DFT results

- C interstitial near the interface of SiO2 on the (0001) and (000-1) faces of 4H-SiC, model 3, d = 5.4 Å into 4H-SiC, interface 2, 4H-SiC (000-1) (C face)/SiO2, q = +2: bonded to 1 C + 2 Si, q = -2: bonded to 4 Si: r2SCAN (remark: one site in one model; shallow levels aren't counted; the defect moves or rebonds away from this site; its depth differs with its charge) favored charge state with the Fermi energy at the 4H-SiC VBM 2 e, thermodynamically stable charge state with the Fermi level at the 4H-SiC CBM -2 e
- parallel-plate capacitor of wurtzite-type Al0.67Sc0.33N(0001) with both Mo(110) plates grounded, 8 cation planes thick, ordered alloy with zigzag chains of the rarer cation, bcc Mo strained to fit the film, abrupt single-domain model, with Al in place of the metal of the electrode's first plane at its top interface, polarized away from the top interface: spin-polarized r²SCAN+rVV10 on geometries relaxed without spin (remark: the same calculation in HSE06 missed its lab check; an electrode reconstructed) Schottky barrier for electrons ΦBn (P away from the contact) 0.73 eV, electron injection barrier at the electrode to which the polarization points 1.48 eV, depth of the valence-band maximum below the electrode Fermi level (P away from the interface) 2.68 eV, EF − EV at the interface that the polarisation points towards 1.93 eV
- clean InP(111)A-(2×2) surface, reaction SiH4(g) → SiH3* + H* (dissociative adsorption; SiH3 goes to the P atom and H to the In atom) at two bonded surface atoms (bare In and bare P), 1.80 nm² surface cell: RPBE//r²SCAN+rVV10 (remark: not checked against measurements) ΔE_ads before reaction (negative if bound) 0.11 eV, product energy referenced to the separated reactants 0.53 eV, best-site reaction energy, separated reactants to product (best of the sites found) -0.08 eV
- SrTiO3 in the perovskite structure with 1 Na and 1 Nb substituting for Sr and Ti, respectively, per 8 f.u., single SQS, zero stress, space group Cm: r²SCAN+rVV10 (remark: not checked against measurements) mean distance between niobium and its coordinating neighbours 1.969 Å, smallest nearest-neighbor distance around Nb 1.913 Å, effective number of nearest neighbors around Nb 5.9, maximum Nb displacement from the ideal position 0.07 Å, maximum O displacement from the ideal position 0.31 Å
- the reaction N(CH3)2* → CH3NCH2* + H* on Co/Si-terminated CoSi(100) precovered with 12.8 Si per nm², 1.17 nm² cell: optB88-vdW//rev-vdW-DF2 (remark: the same calculation in rev-vdW-DF2 missed its lab check on clean surfaces' barriers; the surface itself rearranges; the barrier may be too high, as the path starts above the reactants' lowest state) Ea of the reverse step, with the products adsorbed apart as the reference 1.39 eV
- the reaction Ni(CH2CHCH2)2(g) + 3 [Al(CH3)2Cl]2(g) → NiAl(s) + 2 Al(CH2CHCH2)(CH3)2(g) + 3 Al(CH3)Cl2(g) + 5 CH3(g): rev-vdW-DF2 (remark: this method missed its lab check, putting depositions too far uphill) ZPE-uncorrected reaction energy (electronic energies only) 11.26 eV, reaction free energy ΔG(T = 200 °C, pi = 1 bar for each gas) 6.11 eV, reaction free energy ΔG(T = 300 °C, pi = 1 bar for each gas) 5.17 eV, reaction free energy ΔG(T = 400 °C, pi = 1 bar for each gas) 4.24 eV
- GaN, complex of an interstitial H atom and F on the N site, net magnetization 0 μB (q = +3), 1 μB (q = +2): r2SCAN (remark: one charge is never the lowest (negative U); the pair isn't bound at some charges; one vibration describes it poorly; from an extrapolated curve; such barriers missed their lab check, and real ones can be far lower) electron capture barrier Eb (classical, CCD, initial charge state q = +3) 0.08 eV, Marcus electron-capture barrier, q = +3 0.10 eV, Marcus barrier for hole capture in charge state +2 0.21 eV
- CuAl2 [I4/mcm, No. 140], free-standing (110) nanofilm (thickness 0.57 nm), 5 atomic planes, both surfaces truncated at the Al plane 1.35 Å above the next Al plane, ordered array of 4.9 Cl adatoms per nm² on the upper surface, current in the [1-1-1] direction at 300 K: r2SCAN (remark: not checked against measurements) fraction of the adsorbate-free film's ballistic conductance along the same lattice direction 0.812